First-principles data

We ran PBEsol on r²SCAN geometries on an Be atom dissolved interstitially in amorphous TiSi (initially placed in the largest voids and relaxed, averaged over sites) (remark: not checked against measurements; a learned potential made the glass) and found that its dissolution energy relative to bulk Be is 0.02 eV.